Simulation summary

compound  case  method  computed forbidden gap width at the crystal surface [eV]
n = 2 Ruddlesden–Popper Ba3Hf2S7  (101) face, terminated by half a layer of Ba over S  r2SCAN+rVV10  1.02